Simulation summary

Q: What does r2SCAN + Boltzmann transport with a constant relaxation time give for 413 MAX phase Ti₄AlN₃ (r2SCAN structure) (remark: this method missed its lab check on Hall coefficients for a constant mean free path; a component's sign depends on the scattering that is assumed)?
A: The ordinary Hall effect (OHE) coefficient in a weak a-axis magnetic field at 295 K (negative for electrons) is -21.6 ×10⁻¹⁰ m³/C, the ordinary Hall resistivity per unit field ρH/B at 295 K for weak B along c (negative for electron-like conduction) is -33.9 ×10⁻¹⁰ m³/C and the directionally averaged low-field Hall coefficient R0 at T = 295 K is -25.7 ×10⁻¹⁰ m³/C.

Task: estimate the r2SCAN + SOC + Boltzmann transport with a constant mean free path result for ScNi2Ga (Fm-3m) (r2SCAN structure) (remark: the same calculation in r2SCAN missed its lab check).
Answer: weak-field ordinary Hall coefficient at 295 K 1.11 ×10⁻¹⁰ m³/C

Q: What does PBEsol + Boltzmann transport with a constant mean free path give for PdTiSi (Pnma, orthorhombic) (r2SCAN structure, axes b < a < c) (remark: the same calculation in r2SCAN missed its lab check; a component's sign depends on the scattering that is assumed)?
A: The ordinary Hall effect (OHE) coefficient in a weak a-axis magnetic field at 295 K (negative for electrons) is -1.04 ×10⁻¹⁰ m³/C, the initial slope dρ_H/dB of the ordinary Hall resistivity for B ∥ b at 295 K (negative if electron-like) is 77.3 ×10⁻¹⁰ m³/C, the ordinary Hall resistivity per unit field ρH/B at 295 K for weak B along c (negative for electron-like conduction) is 29.6 ×10⁻¹⁰ m³/C and the directionally averaged low-field Hall coefficient R0 at T = 295 K is 35.3 ×10⁻¹⁰ m³/C.

Q: What does PBEsol + Boltzmann transport with a constant mean free path give for Bi₂Pd₃S₂ (I2₁3, cubic) (r2SCAN structure) (remark: the same calculation in r2SCAN missed its lab check)?
A: The weak-field ordinary Hall coefficient at 295 K is 5.20 ×10⁻¹⁰ m³/C.

Q: What does r2SCAN + Boltzmann transport with a constant mean free path give for IrLaSi (P2₁3, cubic) (r2SCAN structure) (remark: this method missed its lab check)?
A: The weak-field ordinary Hall coefficient at 295 K is 8.51 ×10⁻¹⁰ m³/C.

Q: What does PBEsol + Boltzmann transport with a constant relaxation time give for Cu₂YSi₂ (I4/mmm, tetragonal) (r2SCAN structure) (remark: the same calculation in r2SCAN missed its lab check on Hall coefficients for a constant mean free path)?
A: The ordinary Hall effect (OHE) coefficient in a weak a-axis magnetic field at 295 K (negative for electrons) is 2.13 ×10⁻¹⁰ m³/C, the ordinary Hall resistivity per unit field ρH/B at 295 K for weak B along c (negative for electron-like conduction) is 1.25 ×10⁻¹⁰ m³/C and the directionally averaged low-field Hall coefficient R0 at T = 295 K is 1.84 ×10⁻¹⁰ m³/C.

Task: estimate the HSE06 + Boltzmann transport with a constant mean free path result for ZrMoSi (Pnma) (r2SCAN structure, axes b < a < c) (remark: the same calculation in r2SCAN missed its lab check; a component's sign depends on the scattering that is assumed).
Answer: ordinary Hall effect (OHE) coefficient in a weak a-axis magnetic field at 295 K (negative for electrons) 3.19 ×10⁻¹⁰ m³/C, initial slope dρ_H/dB of the ordinary Hall resistivity for B ∥ b at 295 K (negative if electron-like) -2.76 ×10⁻¹⁰ m³/C, ordinary Hall resistivity per unit field ρH/B at 295 K for weak B along c (negative for electron-like conduction) 5.18 ×10⁻¹⁰ m³/C and directionally averaged low-field Hall coefficient R0 at T = 295 K 1.87 ×10⁻¹⁰ m³/C

Task: estimate the r2SCAN + SOC + Boltzmann transport with a constant mean free path result for SrPd5 (P6/mmm) (r2SCAN structure) (remark: the same calculation in r2SCAN missed its lab check; the mean Hall coefficient's sign depends on the scattering that is assumed).
Answer: ordinary Hall effect (OHE) coefficient in a weak a-axis magnetic field at 295 K (negative for electrons) 0.293 ×10⁻¹⁰ m³/C, ordinary Hall resistivity per unit field ρH/B at 295 K for weak B along c (negative for electron-like conduction) 2.28 ×10⁻¹⁰ m³/C and directionally averaged low-field Hall coefficient R0 at T = 295 K 0.956 ×10⁻¹⁰ m³/C

Task: estimate the r2SCAN + Boltzmann transport with a constant relaxation time result for Pd₉Zr₅P₇ (Amm2, orthorhombic) (r2SCAN structure, axes a < c < b) (remark: this method missed its lab check on Hall coefficients for a constant mean free path; a component's sign depends on the scattering that is assumed).
Answer: ordinary Hall effect (OHE) coefficient in a weak a-axis magnetic field at 295 K (negative for electrons) -2.40 ×10⁻¹⁰ m³/C, initial slope dρ_H/dB of the ordinary Hall resistivity for B ∥ b at 295 K (negative if electron-like) -3.92 ×10⁻¹⁰ m³/C, ordinary Hall resistivity per unit field ρH/B at 295 K for weak B along c (negative for electron-like conduction) 50.1 ×10⁻¹⁰ m³/C and directionally averaged low-field Hall coefficient R0 at T = 295 K 14.6 ×10⁻¹⁰ m³/C

Q: What does r2SCAN + SOC + Boltzmann transport with a constant relaxation time give for Sn₄RuLi (I4/mcm, tetragonal) (r2SCAN structure) (remark: the same calculation in r2SCAN missed its lab check on Hall coefficients for a constant mean free path; so anisotropic that a polycrystal's value can lie far from the mean)?
A: The ordinary Hall effect (OHE) coefficient in a weak a-axis magnetic field at 295 K (negative for electrons) is 5.32 ×10⁻¹⁰ m³/C, the ordinary Hall resistivity per unit field ρH/B at 295 K for weak B along c (negative for electron-like conduction) is 13.2 ×10⁻¹⁰ m³/C and the directionally averaged low-field Hall coefficient R0 at T = 295 K is 7.96 ×10⁻¹⁰ m³/C.

Q: What does LAK + Boltzmann transport with a constant relaxation time give for Ba₃Ge₂N₂ (P2₁/m, monoclinic) (r2SCAN structure, axes b < a < c) (remark: the same calculation in r2SCAN missed its lab check on Hall coefficients for a constant mean free path; without dispersion, so weakly bound layers or chains may lie too far apart; a component's sign depends on the scattering that is assumed; so anisotropic that a polycrystal's value can lie far from the mean; numerically unsure, as it hardly conducts in one direction)?
A: The directionally averaged low-field Hall coefficient R0 at T = 295 K is -11.2 ×10⁻¹⁰ m³/C.

Q: What does LAK + Boltzmann transport with a constant relaxation time give for ZrSi2-type HfSi₂ (r2SCAN structure, axes c < a < b) (remark: the same calculation in r2SCAN missed its lab check on Hall coefficients for a constant mean free path; so anisotropic that a polycrystal's value can lie far from the mean)?
A: The ordinary Hall effect (OHE) coefficient in a weak a-axis magnetic field at 295 K (negative for electrons) is -16.7 ×10⁻¹⁰ m³/C, the initial slope dρ_H/dB of the ordinary Hall resistivity for B ∥ b at 295 K (negative if electron-like) is -1.87 ×10⁻¹⁰ m³/C, the ordinary Hall resistivity per unit field ρH/B at 295 K for weak B along c (negative for electron-like conduction) is -20.0 ×10⁻¹⁰ m³/C and the directionally averaged low-field Hall coefficient R0 at T = 295 K is -12.8 ×10⁻¹⁰ m³/C.